We ran r2SCAN on HSE06 geometries on C on O's site in monoclinic ZrO2 [P21/c] (charge -1, spin 1/2, on the O site with 4 Zr at a mean 2.21 Å, about C1 symmetry, nucleus: Zr with 6 O at 2.07 to 2.32 Å and 1 C at 2.19 Å, 2.19 Å from the atom with the most spin) (remark: this charge is never the stable one) and found that its CQ(⁹¹Zr) is -25.7 MHz and its spin density integrated over the atom's Voronoi cell is 0.023 electrons.
We ran PBEsol on HSE06 geometries on Hf-site Ti (TiHf) in ordered Hf0.5Zr0.5O2 [Pc, No. 7] (polar orthorhombic phase, Hf and Zr in alternate (001) planes, charge +1, spin 1/2, about C1 symmetry, nucleus: Zr with 7 O at 2.03 to 2.29 Å, 2.29 Å from the atom with the most spin) (remark: not checked against measurements; a lower, rearranged state exists) and found that its CQ(⁹¹Zr) is -35.3 MHz.